Simulation summary

Q: What does LAK on r2SCAN geometries give for InGaZnO4 (R3m) with Al on 11.1% of the Zn sites (1.4×10²¹ cm⁻³) (crystal with Ga and Zn in separate layers, periodic array of neutral dopants, at the undoped r2SCAN lattice, no spin-orbit coupling) (remark: the same calculation in HSE06 missed its lab check)?
A: The m_opt,∥c (undoped host, RBA, matched electron concentration) is 0.518 m₀ and the rigid-band optical mass m*_opt perpendicular to c of the undoped crystal at matched electron density is 0.444 m₀.

Q: What does DFT (r2SCAN) give for Si3Ge (P-4m2) with In on 6.25% of the Ge sites (7.5×10²⁰ cm⁻³) (ordered alloy, periodic array of neutral dopants, at the undoped r2SCAN lattice, no spin-orbit coupling) (remark: the same calculation in HSE06 missed its lab check)?
A: The optical (conductivity) effective mass of holes in the c direction (undoped host, RBA, same carrier density) is 0.343 m₀ and the optical effective mass perpendicular to the c axis of the undoped host in the rigid-band approximation at the same hole concentration is 0.344 m₀.

Task: estimate the LAK on r2SCAN geometries result for Si3Ge (P-4m2) with Bi on 0.694% of the Si sites (2.5×10²⁰ cm⁻³) (ordered alloy, periodic array of neutral dopants, site beside 2 Si and 2 Ge, at the undoped r2SCAN lattice, site symmetry mm2, no spin-orbit coupling) (remark: the same calculation in HSE06 missed its lab check; another form is close in energy, and other methods may prefer it).
Answer: m_opt,∥c (undoped host, RBA, matched electron concentration) 0.359 m₀ and rigid-band optical mass m*_opt perpendicular to c of the undoped crystal at matched electron density 0.515 m₀

Q: What does HSE06 on r2SCAN geometries give for P42/mnm SnO₂ with [W_Sn] = 1.1×10²¹ cm⁻³ (4.17% of Sn sites) (periodic array of neutral dopants, at the undoped r2SCAN lattice, no spin-orbit coupling) (remark: this method missed its lab check; dopant states pin the Fermi level, so the carrier count is an estimate)?
A: The m_opt,∥c (undoped host, RBA, matched electron concentration) is 0.310 m₀ and the rigid-band optical mass m*_opt perpendicular to c of the undoped crystal at matched electron density is 0.382 m₀.

Task: estimate the HSE06 on r2SCAN+rVV10 geometries result for the 2H polytype of WSe₂ (P63/mmc) with arsenic replacing 6.25% of the selenium (2.0×10²¹ dopant atoms per cm³) (bulk layered crystal, periodic array of neutral dopants, at the undoped r2SCAN+rVV10 lattice, no spin-orbit coupling) (remark: this method missed its lab check).
Answer: optical (conductivity) effective mass of holes in the c direction (undoped host, RBA, same carrier density) 1.50 m₀ and optical effective mass perpendicular to the c axis of the undoped host in the rigid-band approximation at the same hole concentration 0.687 m₀

Q: What does HSE06 on r2SCAN+rVV10 geometries give for the 2H polytype of WS₂ (P63/mmc) with vanadium replacing 12.5% of the tungsten (2.3×10²¹ dopant atoms per cm³) (bulk layered crystal, periodic array of neutral dopants, at the undoped r2SCAN+rVV10 lattice, no spin-orbit coupling) (remark: this method missed its lab check)?
A: The optical (conductivity) effective mass of holes in the c direction (undoped host, RBA, same carrier density) is 1.11 m₀ and the optical effective mass perpendicular to the c axis of the undoped host in the rigid-band approximation at the same hole concentration is 0.677 m₀.

Q: What does DFT (r2SCAN) give for Si₃Ge (P-4m2) doped with tellurium to 7.5×10²⁰ cm⁻³ (2.08% of the silicon sites) (ordered alloy, periodic array of neutral dopants, site beside 2 Si and 2 Ge, at the undoped r2SCAN lattice, site symmetry mm2, no spin-orbit coupling) (remark: the same calculation in HSE06 missed its lab check; another form is close in energy, and other methods may prefer it)?
A: The m_opt,∥c (undoped host, RBA, matched electron concentration) is 0.491 m₀ and the rigid-band optical mass m*_opt perpendicular to c of the undoped crystal at matched electron density is 0.447 m₀.

Q: What does r2SCAN on r2SCAN+rVV10 geometries give for the 2H polytype of MoSe₂ (P63/mmc) with rhenium replacing 12.5% of the molybdenum (2.0×10²¹ dopant atoms per cm³) (bulk layered crystal, periodic array of neutral dopants, at the undoped r2SCAN+rVV10 lattice, no spin-orbit coupling) (remark: the same calculation in HSE06 missed its lab check)?
A: The m_opt,∥c (undoped host, RBA, matched electron concentration) is 0.777 m₀ and the rigid-band optical mass m*_opt perpendicular to c of the undoped crystal at matched electron density is 0.782 m₀.

Task: estimate the DFT (r2SCAN) result for H-substituted SnO₂ (P42/mnm, 1.04% of the O sublattice, dopant concentration 5.7×10²⁰ cm⁻³) (periodic array of neutral dopants, at the undoped r2SCAN lattice, no spin-orbit coupling) (remark: the same calculation in HSE06 missed its lab check).
Answer: m_opt,∥c (undoped host, RBA, matched electron concentration) 0.303 m₀ and rigid-band optical mass m*_opt perpendicular to c of the undoped crystal at matched electron density 0.369 m₀

Q: What does DFT (r2SCAN) give for R3m InGaZnO₄ with Al substituted for 4% of the Zn atoms (4.9×10²⁰ cm⁻³) (crystal with Ga and Zn in separate layers, periodic array of neutral dopants, at the undoped r2SCAN lattice, no spin-orbit coupling) (remark: the same calculation in HSE06 missed its lab check)?
A: The m_opt,∥c (undoped host, RBA, matched electron concentration) is 0.355 m₀ and the rigid-band optical mass m*_opt perpendicular to c of the undoped crystal at matched electron density is 0.354 m₀.

Q: What does DFT (r2SCAN) give for heavily doped InGaZnO₄ (R3m) in which 1.4×10²¹ silicon atoms per cm³ replace 11.1% of the indium atoms (crystal with Ga and Zn in separate layers, periodic array of neutral dopants, at the undoped r2SCAN lattice, no spin-orbit coupling) (remark: the same calculation in HSE06 missed its lab check)?
A: The m_opt,∥c (undoped host, RBA, matched electron concentration) is 0.519 m₀ and the rigid-band optical mass m*_opt perpendicular to c of the undoped crystal at matched electron density is 0.444 m₀.

Q: What does DFT (r2SCAN) give for heavily doped InGaZnO₄ (R3m) in which 3.1×10²¹ lutetium atoms per cm³ replace 25% of the zinc atoms (crystal with Ga and Zn in separate layers, periodic array of neutral dopants, at the undoped r2SCAN lattice, no spin-orbit coupling) (remark: the same calculation in HSE06 missed its lab check)?
A: The m_opt,∥c (undoped host, RBA, matched electron concentration) is 1.01 m₀ and the rigid-band optical mass m*_opt perpendicular to c of the undoped crystal at matched electron density is 0.561 m₀.

Task: estimate the HSE06 on r2SCAN geometries result for Sb-substituted 4H-SiC (P63mc, dopant concentration 7.6×10²⁰ cm⁻³, 1.56% of C positions) (periodic array of neutral dopants, site beside 4 Si (hexagonal), at the undoped r2SCAN lattice, site symmetry 3m, no spin-orbit coupling) (remark: this method missed its lab check; another form is close in energy, and other methods may prefer it).
Answer: m_opt,∥c (undoped host, RBA, matched electron concentration) 0.559 m₀ and rigid-band optical mass m*_opt perpendicular to c of the undoped crystal at matched electron density 0.364 m₀

Q: What does TASK on r2SCAN+rVV10 geometries give for phosphorus-doped 2H-MoSe₂ (P63/mmc) at a doping level of 5.0×10²⁰ atoms/cm³ (1.56% Se-site substitution) (bulk layered crystal, periodic array of neutral dopants, at the undoped r2SCAN+rVV10 lattice, no spin-orbit coupling) (remark: the same calculation in HSE06 missed its lab check)?
A: The optical (conductivity) effective mass of holes in the c direction (undoped host, RBA, same carrier density) is 1.30 m₀ and the optical effective mass perpendicular to the c axis of the undoped host in the rigid-band approximation at the same hole concentration is 0.833 m₀.

Q: What does DFT (r2SCAN) give for Si3Ge (P-4m2) with In on 2.08% of the Ge sites (2.5×10²⁰ cm⁻³) (ordered alloy, periodic array of neutral dopants, at the undoped r2SCAN lattice, no spin-orbit coupling) (remark: the same calculation in HSE06 missed its lab check)?
A: The optical (conductivity) effective mass of holes in the c direction (undoped host, RBA, same carrier density) is 0.314 m₀ and the optical effective mass perpendicular to the c axis of the undoped host in the rigid-band approximation at the same hole concentration is 0.319 m₀.

Task: estimate the HSE06 on r2SCAN geometries result for Si₃Ge (P-4m2) doped with arsenic to 3.8×10²⁰ cm⁻³ (3.12% of the germanium sites) (ordered alloy, periodic array of neutral dopants, at the undoped r2SCAN lattice, no spin-orbit coupling) (remark: this method missed its lab check).
Answer: m_opt,∥c (undoped host, RBA, matched electron concentration) 0.350 m₀ and rigid-band optical mass m*_opt perpendicular to c of the undoped crystal at matched electron density 0.470 m₀

Q: What does HSE06 on r2SCAN geometries give for ZnO (hexagonal, P63mc) with 2.78% Si occupancy on the Zn site (1.2×10²¹ cm⁻³) (periodic array of neutral dopants, at the undoped r2SCAN lattice, no spin-orbit coupling) (remark: this method missed its lab check)?
A: The m_opt,∥c (undoped host, RBA, matched electron concentration) is 0.520 m₀ and the rigid-band optical mass m*_opt perpendicular to c of the undoped crystal at matched electron density is 0.540 m₀.

Task: estimate the DFT (r2SCAN) result for GaN:Si (P6_3mc, N_Si = 6.1×10²⁰ cm⁻³, substitutional on 1.39% of the Ga sublattice) (periodic array of neutral dopants, at the undoped r2SCAN lattice, no spin-orbit coupling) (remark: the same calculation in HSE06 missed its lab check).
Answer: m_opt,∥c (undoped host, RBA, matched electron concentration) 0.343 m₀ and rigid-band optical mass m*_opt perpendicular to c of the undoped crystal at matched electron density 0.386 m₀

Task: estimate the LAK on r2SCAN geometries result for P63mc 4H-SiC with 2.08% P occupancy of the Si sublattice (1.0×10²¹ cm⁻³) (periodic array of neutral dopants, site beside 4 C (quasi-cubic), at the undoped r2SCAN lattice, site symmetry 3m, no spin-orbit coupling) (remark: the same calculation in HSE06 missed its lab check; another form is close in energy, and other methods may prefer it).
Answer: m_opt,∥c (undoped host, RBA, matched electron concentration) 0.625 m₀ and rigid-band optical mass m*_opt perpendicular to c of the undoped crystal at matched electron density 0.387 m₀

Task: estimate the LAK on r2SCAN geometries result for ZnO (hexagonal, P63mc) with 2.78% Lu occupancy on the Zn site (1.2×10²¹ cm⁻³) (periodic array of neutral dopants, at the undoped r2SCAN lattice, no spin-orbit coupling) (remark: the same calculation in HSE06 missed its lab check).
Answer: m_opt,∥c (undoped host, RBA, matched electron concentration) 0.458 m₀ and rigid-band optical mass m*_opt perpendicular to c of the undoped crystal at matched electron density 0.475 m₀

Q: What does r2SCAN on r2SCAN+rVV10 geometries give for 2H-WSe2 (P63/mmc) with Nb on 12.5% of the W sites (2.0×10²¹ cm⁻³) (bulk layered crystal, periodic array of neutral dopants, at the undoped r2SCAN+rVV10 lattice, no spin-orbit coupling) (remark: the same calculation in HSE06 missed its lab check)?
A: The optical (conductivity) effective mass of holes in the c direction (undoped host, RBA, same carrier density) is 1.45 m₀ and the optical effective mass perpendicular to the c axis of the undoped host in the rigid-band approximation at the same hole concentration is 0.760 m₀.

Q: What does DFT (r2SCAN) give for P42/mnm SnO₂ with [Ta_Sn] = 1.1×10²¹ cm⁻³ (4.17% of Sn sites) (periodic array of neutral dopants, at the undoped r2SCAN lattice, no spin-orbit coupling) (remark: the same calculation in HSE06 missed its lab check)?
A: The m_opt,∥c (undoped host, RBA, matched electron concentration) is 0.356 m₀ and the rigid-band optical mass m*_opt perpendicular to c of the undoped crystal at matched electron density is 0.435 m₀.

Q: What does TASK on r2SCAN geometries give for R3m InGaZnO₄ with Zr substituted for 4% of the Ga atoms (4.9×10²⁰ cm⁻³) (crystal with Ga and Zn in separate layers, periodic array of neutral dopants, at the undoped r2SCAN lattice, no spin-orbit coupling) (remark: the same calculation in HSE06 missed its lab check)?
A: The m_opt,∥c (undoped host, RBA, matched electron concentration) is 0.376 m₀ and the rigid-band optical mass m*_opt perpendicular to c of the undoped crystal at matched electron density is 0.366 m₀.

Task: estimate the LAK on r2SCAN geometries result for P42/mnm SnO₂ with [Sb_Sn] = 1.1×10²¹ cm⁻³ (4.17% of Sn sites) (periodic array of neutral dopants, at the undoped r2SCAN lattice, no spin-orbit coupling) (remark: the same calculation in HSE06 missed its lab check).
Answer: m_opt,∥c (undoped host, RBA, matched electron concentration) 0.358 m₀ and rigid-band optical mass m*_opt perpendicular to c of the undoped crystal at matched electron density 0.439 m₀

Q: What does DFT (r2SCAN) give for Ga-doped Si₃Ge (P-4m2, 1.5×10²¹ cm⁻³, 12.5% of Ge sites substituted) (ordered alloy, periodic array of neutral dopants, at the undoped r2SCAN lattice, no spin-orbit coupling) (remark: the same calculation in HSE06 missed its lab check)?
A: The optical (conductivity) effective mass of holes in the c direction (undoped host, RBA, same carrier density) is 0.374 m₀ and the optical effective mass perpendicular to the c axis of the undoped host in the rigid-band approximation at the same hole concentration is 0.373 m₀.

Q: What does DFT (r2SCAN) give for Si3Ge (P-4m2) with Al on 4.17% of the Si sites (1.5×10²¹ cm⁻³) (ordered alloy, periodic array of neutral dopants, site beside 2 Si and 2 Ge, at the undoped r2SCAN lattice, site symmetry mm2, no spin-orbit coupling) (remark: the same calculation in HSE06 missed its lab check; another form is close in energy, and other methods may prefer it)?
A: The optical (conductivity) effective mass of holes in the c direction (undoped host, RBA, same carrier density) is 0.374 m₀ and the optical effective mass perpendicular to the c axis of the undoped host in the rigid-band approximation at the same hole concentration is 0.373 m₀.

Q: What does LAK on r2SCAN geometries give for Al-substituted 4H-SiC (P63mc, dopant concentration 7.6×10²⁰ cm⁻³, 1.56% of Si positions) (periodic array of neutral dopants, site beside 4 C (hexagonal), at the undoped r2SCAN lattice, site symmetry 3m, no spin-orbit coupling) (remark: the same calculation in HSE06 missed its lab check; another form is close in energy, and other methods may prefer it)?
A: The optical (conductivity) effective mass of holes in the c direction (undoped host, RBA, same carrier density) is 1.04 m₀ and the optical effective mass perpendicular to the c axis of the undoped host in the rigid-band approximation at the same hole concentration is 1.12 m₀.

Task: estimate the HSE06 on r2SCAN geometries result for GaN (hexagonal, P63mc) with 2.78% O occupancy on the N site (1.2×10²¹ cm⁻³) (periodic array of neutral dopants, at the undoped r2SCAN lattice, no spin-orbit coupling) (remark: this method missed its lab check).
Answer: m_opt,∥c (undoped host, RBA, matched electron concentration) 0.413 m₀ and rigid-band optical mass m*_opt perpendicular to c of the undoped crystal at matched electron density 0.465 m₀

Q: What does LAK on r2SCAN geometries give for Al-doped Si₃Ge (P-4m2, 1.5×10²¹ cm⁻³, 12.5% of Ge sites substituted) (ordered alloy, periodic array of neutral dopants, at the undoped r2SCAN lattice, no spin-orbit coupling) (remark: the same calculation in HSE06 missed its lab check)?
A: The optical (conductivity) effective mass of holes in the c direction (undoped host, RBA, same carrier density) is 0.390 m₀ and the optical effective mass perpendicular to the c axis of the undoped host in the rigid-band approximation at the same hole concentration is 0.388 m₀.

Q: What does LAK on r2SCAN geometries give for heavily doped InGaZnO₄ (R3m) in which 1.4×10²¹ fluorine atoms per cm³ replace 2.78% of the oxygen atoms (crystal with Ga and Zn in separate layers, periodic array of neutral dopants, site beside 1 Ga and 3 Zn, at the undoped r2SCAN lattice, site symmetry m, no spin-orbit coupling) (remark: the same calculation in HSE06 missed its lab check; another form is close in energy, and other methods may prefer it)?
A: The m_opt,∥c (undoped host, RBA, matched electron concentration) is 0.518 m₀ and the rigid-band optical mass m*_opt perpendicular to c of the undoped crystal at matched electron density is 0.444 m₀.